formula  symmetry  system  theory  result
BiNbO4  P-1  (011) surface, ending in O over O and O, from the bulk band edges  r2SCAN  electron affinity 4.51 eV
PbTiO₃  No. 15  Ti vacancy, site 4e at 0 0.7 0.25  r2SCAN with HSE06 band edges  transition level above valence band (+1/0) 0.67 eV; transition level below conduction band (+1/0) 3.18 eV; transition level above valence band (0/-1) 1.33 eV; transition level below conduction band (0/-1) 2.52 eV; transition level above valence band (-1/-2) 1.43 eV; transition level below conduction band (-1/-2) 2.42 eV
Re₆Se₇I₄  No. 161  excess electron self-trapped as a small polaron  r2SCAN+rVV10  trapping energy 0.01 eV; level below conduction band 0.08 eV; distortion energy 0.07 eV
ordered GeSe₀.₅S₀.₅  No. 11  Ge vacancy, site 2e at 0.11 0.25 0.37, in the growth that favours it most  r2SCAN+rVV10 with HSE06 band edges  formation energy with Fermi level in mid gap 0.29 eV